Calculated properties

With HSE06 hybrid DFT, we obtain for CaRhP in P6₃/mmc, #194 (fixed CaAuP cell) a calculated E_gap of 0.00 eV. With HSE06 hybrid DFT, we obtain for BaCaPbBi in Pmmm, #47 a calculated E_gap of 0.00 eV. With PBEsol+DMFT, we obtain for V₄GaSnC₂ in P6̄m2, #187 a calculated E_gap of 0.00 eV. With r2SCAN meta-GGA, we obtain for ZrTiBSe in R3m, #160 a calculated E_gap of 0.00 eV. Calculations on Mn₆N in P3̄1m, #162 (biaxially strained by -1.6% in the (0001) plane) with HSE06 hybrid DFT yield a calculated E_gap of 0.00 eV. Calculations on LiScS₂ in P3̄m1, #164 with r2SCAN0 yield a calculated E_gap of 3.38 eV. With r2SCAN meta-GGA, we obtain for Na2HgTe2 in I4/mmm a calculated E_gap of 1.21 eV. Calculations on Sc₄YN₅ in Immm, #71 with r2SCAN meta-GGA yield a calculated E_gap of 0.38 eV. With HSE12s, we obtain for B3Al4P3As4 in R3m a calculated E_gap of 1.23 eV. With v2-sregTM, we obtain for Rh₂CuAl in P4/mmm, #123 a calculated E_gap of 0.00 eV. Calculations on Fe₂RhAu in C2/m, #12 with HSE06 hybrid DFT yield a calculated E_gap of 0.00 eV. Calculations on Mg₂CuAu₄ in I4/mmm, #139 with HSEsol yield a calculated E_gap of 0.00 eV. With HSE06+D3(BJ), we obtain for AlBiSe in P2₁/m, #11 (uniaxial ε_[010] = +2.4%, ε_⊥ = 0) a calculated E_gap of 1.11 eV. With HSE06 hybrid DFT, we obtain for SrZrAs₂O₈ in C2/m, #12 (at 12 GPa) a calculated E_gap of 5.60 eV. With r2SCAN+D3(BJ)-ATM, we obtain for ordered In₀.₂₅Ga₀.₅Al₀.₂₅Sb in Amm2, #38 a calculated E_gap of 0.48 eV. With r2SCANh, we obtain for InGa2Sb3 in I-4m2 a calculated E_gap of 0.52 eV.